According to DFT (PBE), Ge3HfO8 (Immm) (+1.5% uniaxial strain along [010]) has a volume per atom of 11 Å³ per atom.

According to DFT (PBEsol), Y2Ni2BiSb (R3m) ((0001)-plane biaxial strain: -3%) has a volume per atom of 20 Å³ per atom.

According to DFT (PBE), HfMoTiN3 (Imm2) has a volume per atom of 11 Å³ per atom.

According to DFT (PBE), RuSi (F-43m) has a volume per atom of 19 Å³ per atom.